Simulation summary

Fe3AlF12 (iron aluminum fluoride) (C2); a test of r2SCAN+U's magnetic order (no splitting calculated) (remark: not an altermagnet); mean altermagnetic splitting in HSE06: 0.000 eV